HSE06 predicts that neutral carbon on the nitrogen site ($\mathrm{C_{N}}$) (site 3 of 3) in Hf$_{4}$Zr$_{2}$CN$_{5}$ (C2/m) (supercell size: 36 atoms) has a near-Fermi-level density of states (DOS, window half-width ≈ 0.4 eV) of 0.229 states/eV per atom.
r²SCAN gives aluminum incorporated on the nickel sublattice ($\mathrm{Al_{Ni}}$) (next to 1 Mn and 7 Zn) in MnNi$_{3}$Zn$_{2}$ (P$\bar{3}$m1) (1-in-18 replacement) a near-Fermi-level density of states (DOS, window half-width ≈ 0.4 eV) of 0.418 states/eV per atom, a spin polarization near the Fermi level of -16.40 % and a maximum local spin moment of 3.702 μB.
HSE12 predicts that YSc2O4 (Cmcm) has a near-Fermi-level density of states (DOS, window half-width ≈ 0.4 eV) of 0.104 states/eV per atom.
r²SCAN gives the neutral rhodium vacancy ($\mathrm{V_{Rh}}$) (site 1 of 3) in Ti$_{4}$Rh$_{5}$Cu (P4/mmm) (supercell size: 40 atoms) a near-Fermi-level density of states (DOS, window half-width ≈ 0.4 eV) of 0.706 states/eV per atom.
r2SCAN+SOC predicts that V$_{2}$MoB$_{6}$ (P6/mmm) has a near-Fermi-level density of states (DOS, window half-width ≈ 0.4 eV) of 0.385 states/eV per atom.
PBEsol predicts that Pd$_{2}$Se$_{3}$ (R$\bar{3}$c) has a near-Fermi-level density of states (DOS, window half-width ≈ 0.4 eV) of 0.501 states/eV per atom.
HSE06 gives arsenic incorporated on the germanium sublattice ($\mathrm{As_{Ge}}$) in a sheet of GeSbTe$_{3}$ (25% As substitution) (remark: doubtful) a near-Fermi-level density of states (DOS, window half-width ≈ 0.4 eV) of 0.360 states/eV per atom.
r²SCAN predicts that B2 IrAl (Pm$\bar{3}$m) has a near-Fermi-level density of states (DOS, window half-width ≈ 0.4 eV) of 0.332 states/eV per atom.